r2SCAN+rVV10 run on K5(O2)Br3 in No. 123 finished: density = 2.61 g/cc, energy above the convex hull of competing phases = 28 meV/atom, atomization energy per atom = 3.13 eV atom⁻¹
r2SCAN run on La2Rh3Al9 in Cmcm finished: density = 5.62 g/cc, energy above the convex hull of competing phases = -38 meV/atom, atomization energy per atom = 4.87 eV atom⁻¹, DOS at the Fermi level = 0.39 per eV per atom
r2SCAN+rVV10 run on ZnInGeN3 in No. 20 finished: density = 6.50 g/cc, energy above the convex hull of competing phases = 46 meV/atom, atomization energy per atom = 4.06 eV atom⁻¹
r2SCAN+rVV10 run on RuMo2Te4 in No. 2 finished: density = 7.57 g/cc, energy above the convex hull of competing phases = -31 meV/atom, atomization energy per atom = 4.46 eV atom⁻¹
r2SCAN run on Pt3Bi2S2 in No. 199 finished: density = 11.56 g/cc, energy above the convex hull of competing phases = 51 meV/atom, atomization energy per atom = 4.31 eV atom⁻¹, DOS at the Fermi level = 0.19 per eV per atom
r2SCAN run on Y2Pt6Ge in C2/m finished: density = 14.56 g/cc, energy above the convex hull of competing phases = 8 meV/atom, atomization energy per atom = 6.17 eV atom⁻¹, DOS at the Fermi level = 0.36 per eV per atom
r2SCAN run on NaCaMgAlS4 in Pc finished: density = 2.08 g/cc, energy above the convex hull of competing phases = 79 meV/atom, atomization energy per atom = 4.20 eV atom⁻¹
r2SCAN run on Ti4Be2C5 in R-3m finished: density = 4.30 g/cc, atomization energy per atom = 6.48 eV atom⁻¹, DOS at the Fermi level = 0.119 per eV per atom
r2SCAN run on BaPt2Be2 in I4/mmm finished: density = 9.30 g/cc, energy above the convex hull of competing phases = 76 meV/atom, atomization energy per atom = 4.87 eV atom⁻¹, DOS at the Fermi level = 0.26 per eV per atom
r2SCAN run on pyrochlore thallium niobate finished: density = 7.55 g/cc, atomization energy per atom = 5.73 eV atom⁻¹
r2SCAN run on K2Cu3(SeO3)4 in No. 2 finished: density = 3.82 g/cc, energy above the convex hull of competing phases = 32 meV/atom, atomization energy per atom = 3.76 eV atom⁻¹
r2SCAN+rVV10 run on PtAl2V2Te7 in No. 164 finished: density = 6.16 g/cc, energy above the convex hull of competing phases = 84 meV/atom, atomization energy per atom = 3.91 eV atom⁻¹
r2SCAN run on Li3BO in No. 166 finished: density = 1.94 g/cc, energy above the convex hull of competing phases = 33 meV/atom, atomization energy per atom = 4.00 eV atom⁻¹, DOS at the Fermi level = 0.04 per eV per atom
r2SCAN run on Rb3Ta3O6(BO3)2 in No. 189 finished: density = 6.29 g/cc, atomization energy per atom = 6.48 eV atom⁻¹
r2SCAN run on Li2BaSiS4 in No. 121 finished: density = 2.90 g/cc, energy above the convex hull of competing phases = -9 meV/atom, atomization energy per atom = 4.31 eV atom⁻¹
r2SCAN run on Re5Al3 in No. 123 finished: density = 14.76 g/cc, energy above the convex hull of competing phases = 113 meV/atom, atomization energy per atom = 6.27 eV atom⁻¹, DOS at the Fermi level = 0.71 per eV per atom
r2SCAN run on MnP-type PtGe in Pnma finished: density = 13.54 g/cc, energy above the convex hull of competing phases = -32 meV/atom, atomization energy per atom = 5.25 eV atom⁻¹, DOS at the Fermi level = 0.24 per eV per atom
r2SCAN run on Sr4PtSb2 in No. 122 finished: density = 5.59 g/cc, energy above the convex hull of competing phases = 58 meV/atom, atomization energy per atom = 3.66 eV atom⁻¹
r2SCAN run on CdZnSiSe4 in No. 82 finished: density = 4.97 g/cc, energy above the convex hull of competing phases = 12 meV/atom, atomization energy per atom = 3.15 eV atom⁻¹
r2SCAN run on BaCuAuO4 in No. 12 finished: density = 6.62 g/cc, energy above the convex hull of competing phases = 63 meV/atom, atomization energy per atom = 4.23 eV atom⁻¹
r2SCAN run on PbSnTe2 in No. 160 finished: density = 7.12 g/cc, energy above the convex hull of competing phases = 5 meV/atom, atomization energy per atom = 3.03 eV atom⁻¹
PBEsol run on NaNb2CS2 in P63/mmc finished: density = 5.15 g/cc, energy above the convex hull of competing phases = 36 meV/atom, DOS at the Fermi level = 0.25 per eV per atom
r2SCAN run on InMoS2 in No. 160 finished: density = 5.60 g/cc, atomization energy per atom = 4.14 eV atom⁻¹, DOS at the Fermi level = 0.45 per eV per atom
r2SCAN run on TaWRe2 in No. 225 finished: density = 19.45 g/cc, atomization energy per atom = 7.97 eV atom⁻¹, DOS at the Fermi level = 0.521 per eV per atom
r2SCAN run on LiCa2Si in No. 225 finished: density = 1.98 g/cc, energy above the convex hull of competing phases = 83 meV/atom, DOS at the Fermi level = 0.44 per eV per atom
PBEsol run on Sc3C4 in No. 87 finished: density = 3.68 g/cc, energy above the convex hull of competing phases = 25 meV/atom, DOS at the Fermi level = 0.32 per eV per atom
r2SCAN run on Sc2Pd4PbGe in No. 123 finished: density = 9.64 g/cc, energy above the convex hull of competing phases = 58 meV/atom, atomization energy per atom = 4.64 eV atom⁻¹, DOS at the Fermi level = 0.44 per eV per atom
r2SCAN+rVV10 run on K2NaMoO3F3 in No. 146 finished: density = 3.49 g/cc, energy above the convex hull of competing phases = -39 meV/atom, atomization energy per atom = 4.75 eV atom⁻¹
rev-vdW-DF2 run on ScCdBi in No. 129 finished: density = 8.07 g/cc, energy above the convex hull of competing phases = 110 meV/atom, DOS at the Fermi level = 0.40 per eV per atom
r2SCAN run on Al2Ti5N8H2 in P-3m1 finished: density = 4.14 g/cc, atomization energy per atom = 5.87 eV atom⁻¹, DOS at the Fermi level = 0.29 per eV per atom
r2SCAN run on ScHf2IrPt2SnBiSb in No. 44 finished: density = 12.23 g/cc, energy above the convex hull of competing phases = 17 meV/atom, atomization energy per atom = 5.86 eV atom⁻¹
r2SCAN run on BaCaTaN3 in No. 9 finished: density = 5.88 g/cc, energy above the convex hull of competing phases = 33 meV/atom, atomization energy per atom = 5.77 eV atom⁻¹